Formula; Case; Method; Remark; Cobalt 2p3/2 electron binding energy below the Fermi level after calibration against a single experimental peak [eV]
bare (0001)-oriented cobalt surface; "surface Co atom (bonded to 9 Co, and to O of the adsorbate; 0.1 Å above the adsorbate-free surface's top heavy atom; one of 9 alike) beside reacted O3 (split into 3 × O (on Co)), at a coverage of 1.19/nm²"; RPBE ΔSCF on r2SCAN+rVV10 geometries; "its calibration, in a metal, may not carry over; other products may be lower; about the mean of a spin-split line"; 778.33